formula, case, theory, remark, change in the vacuum energy level from the adsorbate-free to the adsorbate-covered surface [eV]
clean 4H-SiC(11-20) surface, "intact adsorbed acetic acid, adsorbed at a surface density of 0.93 × 10¹⁴ per cm²", r2SCAN on r2SCAN+rVV10 geometries, "at best metastable, as a reacted form is lower", -0.38
bare (100)-oriented germanium surface with asymmetric dimers in a primitive (2×2) pattern, "adsorbed product of the step NH3 → NH2* + H* (NH3 dissociates at a bond to H), adsorbed at a surface density of 0.78 × 10¹⁴ per cm²", r2SCAN on r2SCAN+rVV10 geometries, the product may have lower forms, -0.23
hydroxylated monoclinic ZrO2(001) surface (7.5 bridging OH/nm²), "reacted acetic acid (split into C2H3O2 (on Zr) and H (on O)), adsorbed at a surface density of 0.93 × 10¹⁴ per cm²", r2SCAN on r2SCAN+rVV10 geometries, other products may be lower, -0.07
clean anatase TiO2(101), "intact adsorbed W(CO)6, adsorbed at a surface density of 0.86 × 10¹⁴ per cm²", r2SCAN on r2SCAN+rVV10 geometries, -, -0.61
bare β-Si3N4(0001), "reacted SiH3(NMe2) (split into C2H8NSi (on N and Si) and H (on Si)), coverage 0.67 per nm²", r2SCAN on r2SCAN+rVV10 geometries, "the surface is metastable, as it has a lower form; other products may be lower", -0.97
F-terminated amorphous HfO2 (6.7 F nm⁻²), "intact adsorbed CO, adsorbed at a surface density of 0.84 × 10¹⁴ per cm²", r2SCAN on r2SCAN+rVV10 geometries, "one small patch, and a learned potential made the glass; the surface is metastable, as it has a lower form", -0.20
α-cristobalite SiO2(101) with 4.9 Q³ silanols/nm², "adsorbed product of the step O-Co(C5H5)* + H2O2 → O-Co(OOH)* + CpH (earlier: CoCp2 binds at O-H and loses Cp as CpH), adsorbed at a surface density of 0.61 × 10¹⁴ per cm²", r2SCAN on r2SCAN+rVV10 geometries, the product may have lower forms, 0.15
"hydroxylated wurtzite ZnO(0001), with 5.6 bridging OH per nm²", "intact adsorbed C2H4, coverage 0.92 per nm²", r2SCAN on r2SCAN+rVV10 geometries, the slab has an unscreened polarization field; a bond of the surface opens, 0.98
"Si(110) with a full monolayer of H, one bound to each top Si atom", "adsorbed product of the step Si-H* + SiH3(NiPr2) → Si-SiH3* + HNiPr2, adsorbed at a surface density of 0.80 × 10¹⁴ per cm²", r2SCAN on r2SCAN+rVV10 geometries, the product may have lower forms, 0.03